First-principles data

crystal & space group & system & method & energy relative to the unstrained cell [meV/atom] & uniaxial stress, positive in tension [GPa] \\
\hline
Mo2SeTe3 & P3m1 & +1% uniaxial strain along [11-20] & PBE+D3(BJ) & 0.926 & 1.291 \\